According to DFT-r2SCAN, Ta4N5 (space group I4/m) has a bulk modulus B (uniform strain, no internal relaxation) of 336 GPa.